## Ca<sub>3</sub>NbO<sub>6</sub> (P2<sub>1</sub>/c)
DFT (r2SCAN) results
mean Bader charge (Ca): 1.59 e
mean Bader charge (Nb): 2.86 e
mean Bader charge (O): -1.27 e

## Ba2AsN2 (C2/m)
r2SCAN+rVV10 results
mean Bader charge (Ba): 1.35 e
mean Bader charge (As): -1.78 e
mean Bader charge (N): -0.46 e

## TiNi<sub>2</sub>P<sub>2</sub> (P-3m1)
DFT (r2SCAN) results
mean Bader charge (Ti): 1.53 e
mean Bader charge (Ni): 0.12 e
mean Bader charge (P): -0.89 e

## BaPdPt<sub>2</sub>Si<sub>2</sub> (P-3m1)
DFT (r2SCAN) results
mean Bader charge (Ba): 1.32 e
mean Bader charge (Pd): -0.14 e
mean Bader charge (Pt): -1.48 e
mean Bader charge (Si): 0.89 e

## C22H32CdN12O10 (P-1)
r2SCAN+rVV10 results
mean Bader charge (Cd): 1.45 e
mean Bader charge (C): 0.59 e
mean Bader charge (O): -1.26 e
mean Bader charge (N): -0.92 e
mean Bader charge (H): 0.29 e

## Ta<sub>7</sub>Nb<sub>5</sub> (Immm)
DFT (r2SCAN) results
mean Bader charge (Ta): -0.08 e
mean Bader charge (Nb): 0.11 e

## C8H7CoNO5 (P-1, no. 2)
r2SCAN+rVV10 results
mean Bader charge (N): -1.20 e
mean Bader charge (H): 0.35 e
mean Bader charge (Co): 1.41 e
mean Bader charge (C): 0.46 e
mean Bader charge (O): -1.26 e

## Na4OIBr (I4mm)
DFT (r2SCAN) results
mean Bader charge (Na): 0.85 e
mean Bader charge (O): -1.62 e
mean Bader charge (I): -0.88 e
mean Bader charge (Br): -0.91 e